DFT results

Q: What does DFT (LDA) give for B₂NAs (P6̄m2, No. 187) (in the unit cell of B₂NP)?
A: The lowest q = 0 optical phonon frequency ν_opt (minus sign if imaginary) is -387.0 1/cm.

Q: What does DFT (PBEsol) give for PbGa₄Si (R3m, No. 160) (uniaxial [0001] strain of +1%)?
A: The volume is 20.8 Å^3/atom.

Task: estimate the DFT (PBEsol) result for a free-standing 2D crystal of In₂SnTe₄.
Answer: near-Fermi-level density of states (DOS, window half-width ≈ 0.2 eV) 0.258 states/eV per atom

Q: What does MACE-MPA-0 (machine-learned potential) give for GaCu (P3m1)?
A: The volume is 14.5 Å^3/atom.

Q: What does DFT (r2SCAN) give for Bi₂Cd₂AuAg (R3m, No. 160) (+1% biaxial strain parallel to (0001))?
A: The near-Fermi-level density of states (DOS, window half-width ≈ 0.2 eV) is 0.330 states/eV per atom.

Q: What does DFT (PBEsol) give for a free-standing 2D crystal of TiHf₂Se₆ (uniaxial ΔL/L_0 = -2% along the in-plane direction orthogonal to a shortest lattice vector) (remark: doubtful)?
A: The near-Fermi-level density of states (DOS, window half-width ≈ 0.2 eV) is 0.159 states/eV per atom.

Task: estimate the rigid-ion Morse (force field) result for ZrMg₂SiO₆ (R3, No. 146).
Answer: volume 10.5 Å^3/atom

Task: estimate the optB88-vdW result for Sn3GeO4 (Cm) (at 6 GPa).
Answer: volume 16.0 Å^3/atom

Q: What does DFT (PBE) give for cubic perovskite YAlO3 (Pm-3m)?
A: The stiffness matrix element C44 is 144.8 GPa.

Q: What does DFT (r2SCAN) give for MgZnSe2 (P3m1) (+1.6% biaxial strain in the (0001) plane, other dimensions held)?
A: The theoretical electronic band gap is 2.15 eV.

Q: What does DFT (PBE) give for SnSiGe₂ (P4̄m2, No. 115)?
A: The volume is 25.7 Å^3/atom.

Q: What does DFT (PBE) give for Cu₄CdMgSi₂Se₈ (Pm, No. 6) (+2% (001) biaxial strain, out-of-plane dimension fixed) (remark: doubtful)?
A: The orientationally averaged effective hole mass (harmonic average) is 0.313 m₀.

Q: What does DFT (PBE) give for NbTeF₂ (P4/mmm, No. 123)?
A: The stiffness matrix element C13 is 18.56 GPa, the stiffness matrix element C33 is 235.6 GPa, the stiffness matrix element C44 is 23.06 GPa, the Poisson's ratio (Voigt–Reuss–Hill average) is 0.316, the longitudinal sound speed in the polycrystalline material is 5.246 km/s and the isotropic aggregate V_S is 2.721 km/s.

Task: estimate the DFT (PBEsol) result for Ta3HfC2 (P63/mmc).
Answer: formation energy -0.51 eV per atom

Q: What does DFT (PBEsol) give for rutile IrO₂?
A: The K_0 is 300 GPa.

Q: What does DFT (LDA) give for MnS (F4̄3m, No. 216) (at 2 GPa) (remark: doubtful: it includes the strain energy of another functional's geometry)?
A: The enthalpy relative to the NiAs-type phase is 499.1 meV/atom.

Task: estimate the DFT (r2SCAN) result for AgK₅S₃ (P6̄2m, No. 189) (remark: doubtful).
Answer: orientationally averaged effective hole mass (harmonic average) 4.107 m₀

Task: estimate the PET-OMAD-S (machine-learned potential) result for Bi2ScAlO6 (P4/mmm) (at 4 GPa).
Answer: volume 11.6 Å^3/atom

Q: What does MACE-MPA-0 (machine-learned potential) give for Ta₂Si (I4/mcm, No. 140) (+2% (100) biaxial strain, out-of-plane dimension fixed)?
A: The lowest q = 0 optical phonon frequency ν_opt (minus sign if imaginary) is 77.94 1/cm.

Q: What does DFT (r2SCAN) give for AlV₂C MAX phase?
A: The near-Fermi-level density of states (DOS, window half-width ≈ 0.2 eV) is 0.542 states/eV per atom.

Q: What does PBE+D3 give for Al₃GaIn₂As₆ (Cm, No. 8)?
A: The conduction-band effective mass is 0.04 m₀.

Task: estimate the DFT (PBEsol) result for ZrGe3O8 (P2/m).
Answer: theoretical direct gap E_g,dir 1.358 eV

Task: estimate the DFT (PBEsol) result for Fe (Fm-3m) (remark: doubtful).
Answer: near-Fermi-level density of states (DOS, window half-width ≈ 0.2 eV) 1.599 states/eV per atom, average v_F 3.787 10⁵ m/s, VRH shear modulus G 196.4 GPa, E_VRH 489.9 GPa, stiffness matrix element C11 480.9 GPa and stiffness matrix element C12 244.2 GPa
When Fe (Im-3m) is measured, the shear modulus is 82 GPa (polycrystal, electrolytic). When Fe (bcc, Im-3m) is measured, the Young's modulus is 197 GPa.

Q: What does DFT (r2SCAN) give for YScLi₂S₄ (C2/m, No. 12) (in the unit cell of Li₂ScBiS₄) (remark: doubtful)?
A: The conduction-band effective mass is 0.58 m₀.